Computed values

At the WC level, Co (Fm-3m) shows a magnetization M of 1.66 μB/atom. Experiment gives it a saturation moment per atom of 1.7 μB (close-packed cubic).

At the AM05 level, the (110) facet of L10 FeNi (P4/mmm, tetragonal) (t_film = 8.7 Å) shows a magnetization M of 1.68 μB/atom.